First-principles data

DFT-HSE06 gives Na3OsO4(OH)2 in P21/m a theoretical smallest direct gap of 2.23 eV.
DFT-r2SCAN predicts that Nb2Co2Ga in P4/mbm has a reflectivity at 450 nm of 60 %, a reflectivity at 550 nm of 58 %, a reflectivity at 633 nm of 59 % and a reflectivity at 650 nm of 59 %.
DFT-r2SCAN predicts that Mg4PdAl in I422 has a Pd 4d contribution to N(EF) in states per eV per Pd atom of 0.11 and an Al 3p contribution to N(EF) in states per eV per Al atom of 0.45.
DFT-r2SCAN gives Ta2RhIrSn2 in Pm a pressure derivative of the band gap of 1.8 meV/GPa, a theoretical hydrostatic deformation potential of the gap (dE_g/dlnV) of -0.34 eV, a theoretical logarithmic volume derivative of the minimum direct bandgap of -0.34 eV and a bulk modulus B of 189 GPa.
DFT-r2SCAN predicts that Ti2Ni9Pt in P4/mmm has a volume per atom of 11.5 Å³ per atom.
DFT-r2SCAN gives HfZr2Co in Pnma a NN Hf–Co separation of 2.52 angstrom and a NN Zr–Co separation of 2.55 angstrom.
DFT-r2SCAN predicts that V3MoRu in C2/m has a heat of formation of -0.30 eV/atom.
DFT-r2SCAN predicts that YMgO(BO3) in Pnma has a principal component of the electric field gradient at the boron site of 2.78 ×10²¹ V/m², a η of the EFG at B of 0.09, an absolute value of eQV_zz/h at the boron nucleus of 2.73 MHz and a highest nuclear quadrupole resonance frequency of boron of 1.37 MHz.